DFT results

formula  symmetry  system  measured  method  result
Sn2ZrS3Se3  P3m1, No. 156  -  -  r2SCAN meta-GGA  theoretical direct band gap 1.203 eV
K4BeAs2  R-3m  -  -  HSE06 hybrid DFT  theoretical direct band gap 1.572 eV
strontium carbide SrC2  C2/m, No. 12  -  -  HSE06 hybrid DFT  theoretical direct band gap 3.941 eV
BeSe  P4/nmm  +0.5% uniaxial strain along [100]  unstrained BeSe (zincblende, F-43m): smallest direct gap = 5.5 eV (direct gap at zone centre)  HISS  theoretical direct band gap 3.916 eV
Mg4SSe2Te  P-4m2  +1.6% uniaxial strain along [110]  -  EV93  theoretical direct band gap 2.895 eV
magnesium indium aluminum telluride MgInAlTe4  I-4, No. 82  uniaxially strained by -2% along [100]  -  HSE06 hybrid DFT  theoretical direct band gap 2.311 eV
Sr3BeN2O  P4/mmm  -  -  r2SCANh  theoretical direct band gap 2.175 eV
calcium hafnium oxide CaHfO3  R-3, No. 148  -  -  GLLB-SC  theoretical direct band gap 8.594 eV
COTe  R3m, No. 160  -  -  r2SCAN+D3(BJ)  theoretical direct band gap 3.281 eV
GaAs  P42/mnm  +2.4% biaxial strain in the (001) plane  unstrained GaAs (cubic, F-43m): band gap = 1.35 eV  r2SCAN+D4  theoretical direct band gap 0.773 eV
wurtzite ZnO  P6_3mc, No. 186  biaxially strained by +1.6% in the (11-20) plane, cell otherwise fixed  unstrained ZnO (wurtzite, P63mc): band gap = 3.37 eV  MVS  theoretical direct band gap 1.400 eV
Zn4BeSeTe4  R3m, No. 160  -  -  HSE06 hybrid DFT  theoretical direct band gap 1.839 eV
Sr2CdSe3  Immm  -  -  GW (G0W0@r2SCAN)  theoretical direct band gap 2.648 eV
Mg3BN3  P63/mmc  +1.6% biaxial strain in the (10-10) plane, other dimensions held  -  HSEsol  theoretical direct band gap 2.429 eV
delafossite CuYO2  R-3m, No. 166  +1.5% shear, axes [11-20] and [1-100]  -  DFT-LDA  theoretical direct band gap 2.726 eV
lithium tin chloride LiSn2Cl5  P1, No. 1  -  -  evGW0@r2SCAN  theoretical direct band gap 4.423 eV
indium gallium aluminum arsenide InGa2Al3As6  P3m1, No. 156  +3% isotropic strain within the (0001) plane  -  PBEsol+D3(BJ)  theoretical direct band gap 0.276 eV
OsGa3 intermetallic  P4_2/mnm, No. 136  pressurized to 6 GPa  -  HSE06 hybrid DFT  theoretical direct band gap 1.496 eV
SrO2  Cmcm  +1.5% uniaxial strain along [001]  -  HSE06 hybrid DFT  theoretical direct band gap 4.806 eV
zinc aluminum bismuth oxide Zn2AlBiO6  R3, No. 146  -  -  HSE06 hybrid DFT  theoretical direct band gap 2.822 eV; harmonic mean of the directional hole effective masses 1.818 m_0
Al3BP3As  Pmm2, No. 25  -  -  HSE06 hybrid DFT  theoretical direct band gap 1.524 eV
strontium palladium fluoride SrPdF6  Fm-3m, No. 225  constrained to the CaPdF6 lattice  -  GW (G0W0@r2SCAN)  theoretical direct band gap 6.769 eV
2H-SiC  P63mc  +3.6% shear strain between [11-20] and [1-100]  unstrained SiC (3C, F-43m): smallest direct gap = 6.0 eV (298 K)  DSH  theoretical direct band gap 5.148 eV
Y2O2Se  P-3m1, No. 164  uniaxially strained by -3% along [11-20]  -  HSE06 hybrid DFT  theoretical direct band gap 3.261 eV